compound; symmetry; method; Debye temperature derived from elastic moduli [K]
orthorhombic TiTaNi2Al3Si; Pmm2; DFT-r2SCAN; 425.1